First-principles data

C18H20N4O8 (space group P-1) by r²SCAN+rVV10 shifted to the HSE06 gap → refractive index for 589 nm light polarised at an angle of 35° to the b-axis 1.52, refractive index at 589 nm for light polarized at 36° to a 1.89, 589 nm refractive index for polarization 45° off the c-axis 1.97
Bi3InSe6 (space group Cmc21, No. 36) by r²SCAN+rVV10 shifted to the HSE06 gap → a-axis refractive index at 589 nm 5.31, n (E ∥ b, λ = 589 nm) 5.29, n_c(589 nm) 4.67
C13H12O6 (space group P21) by r²SCAN+rVV10 shifted to the HSE06 gap → n (E ∥ b, λ = 589 nm) 1.61, refractive index at 589 nm for light polarized at 22° to a 1.70, 589 nm refractive index for polarization 30° off the c-axis 1.81
PbCd2UO6 (space group R-3, No. 148) by r²SCAN shifted to the HSE06 gap → ordinary refractive index at 589 nm 2.27, n_c(589 nm) 2.28
defect chalcopyrite CdAl2S4 by r²SCAN shifted to the HSE06 gap → ordinary refractive index at 589 nm 2.25, n_c(589 nm) 2.23
Cu2Mg3Cl8 (space group C2/m, No. 12) by r²SCAN+rVV10 shifted to the HSE06 gap → principal refractive index at 589 nm (axis close to the bc-plane normal) 1.78, 589 nm refractive index for polarization 4° off the c-axis 1.81, n (E ∥ b, λ = 589 nm) 1.81
Na3Sr2US6 (space group C2/m, No. 12) by r²SCAN+rVV10 shifted to the HSE06 gap → refractive index approximately perpendicular to (001) at a wavelength of 589 nm 2.18, n (E ∥ b, λ = 589 nm) 2.23, refractive index at 589 nm for light polarized at 4° to a 2.24
C6H6BrCdNO3 (space group P-1, No. 2) by r²SCAN+rVV10 shifted to the HSE06 gap → principal refractive index at 589 nm (axis close to the bc-plane normal) 1.59, 589 nm refractive index for polarization 40° off the c-axis 1.83, refractive index for 589 nm light polarised at an angle of 23° to the b-axis 1.87